Simulation summary

When a neutral S vacancy (site 1 of 4) in TaSn3S8 (space group P-3m1) (36-atom cell) is calculated with r2SCAN+D3(BJ), the mean outward NN displacement Δr around the defect is 0.400 Å and the maximum atomic displacement in the host lattice is 0.432 Å.
We ran PET-OMAD-S (machine-learned potential) on the (010) surface of Pb3Sn2S2Te3 (space group Cm) (4.4 Å film) and found that its surface energy is 0.24 J/m².
When the (110) surface of CrPd8 (space group I4/mmm) (11.6 Å film) is calculated with HSE03 (remark: not the ground state; doubtful: it includes the strain energy of another functional's geometry), the surface energy is 1.42 J/m².
When Au2Mg4Ni(10-10) (space group No. 166) (film thickness 3.9 Å) is calculated with PBEsol, the work function is 3.57 eV.
When a Rh_V center in CsCl-type RuV (substitution level 1/16) is calculated with r2SCAN, the a-axis lattice constant is 2.993 Å, the average distance from the dopant site to its 8 nearest neighbors is 2.746 Å and the volumetric strain based on volume per atom is 0.634 %.
We ran r2SCAN+SOC on ScW(001) (space group No. 129) (film thickness 15.0 Å) and found that its electronic DOS in a window of about ±0.2 eV centered on the Fermi energy is 0.752 states/eV per atom.
We ran r2SCAN+SOC on the (100) surface of SrScSb (space group P4/nmm) (11.3 Å film) (remark: doubtful: it includes the strain energy of another functional's geometry) and found that its surface energy is 0.81 J/m².
We ran PET-OMAD-S (machine-learned potential) on Br substituting for S in CdZn2STe2 (space group Imm2) (1 in 5) and found that its ΔE_sub is 0.23 eV.